sillenite bismuth silicon oxide, (100) surface, outermost layer 2 O, subsurface Bi2O2, from the bulk band edges by r2SCAN → CBM depth below vacuum 3.0 eV
InTi3N in Pm-3m, No. 221, dilute solid solution of zirconium by r2SCAN (remark: it replaces Ti; with a chemical potential of -0.16 eV for the replaced atom) → impurity solution energy relative to its pure element -0.06 eV
Y2SrS4 in Cmcm, No. 63, Li at the Sr position (LiSr), in the growth that favours it most by r²SCAN+rVV10 with HSE06 band edges → charge-state +1 formation energy (E_F at the VB maximum) 0.35 eV, charge-state -1 formation energy (E_F at the VB maximum) 1.98 eV
Cu2AgSbS4 in I-42m, No. 121, (101) surface, outermost layer half a layer of Ag, subsurface S by r2SCAN → surface energy 0.3 J m⁻²
Nb6SrO16 in Amm2, No. 38, (010) surface, outermost layer Nb2O2, subsurface O, from the bulk band edges by HSE06 → IP 7.1 eV
hexagonal La2O3 in P-3m1, N on O's site next to N on O's site by PBE0 (remark: N_O–N_O(+4) may not be converged; the host may rearrange around N_O(+2); a level of N_O–N_O may be missing) → E_b for N_O^{+2} + N_O^{+2} → (N_O–N_O)^{+4} (positive = bound) 3.75 eV
Cd3Te2Se in Cc, (010) surface, ending in Cd2TeSe over Cd by r²SCAN+rVV10 → surface energy 0.4 J m⁻²
Ni3S4 in Fd-3m, (110) surface, ending in half a plane of S over half a plane of Ni, half a plane of S and Ni2S2 by r2SCAN → electron work function 5.5 eV
YBaKSi2O7 in P21/c, No. 14, N at the O position (NO), site 4e at 0.18 0.7 0.76 by r²SCAN with HSE06 band edges (remark: further charges may be stable) → unpaired electron number in the q = 0 state 1, unpaired electron number in the q = -1 state 0.00
AlGa2Sb3 in I-4m2, No. 119, C at the Sb position (CSb), site 4f at 0 0.5 0.58, in the growth that favours it most by r²SCAN+rVV10 with HSE06 band edges → charge-state 0 formation energy (E_F at the VB maximum) 2.66 eV, charge-state -1 formation energy (E_F at the VB maximum) 2.68 eV
Fe3B4 in Immm, (112) surface, ending in B over FeB by r2SCAN → electron work function 4.9 eV
Pt4RhNb in Cmmm, No. 65, (110) surface, outermost layer half a layer of Rh, subsurface Pt by r2SCAN → mean tensile surface stress (τ_11 + τ_22)/2 2.7 N/m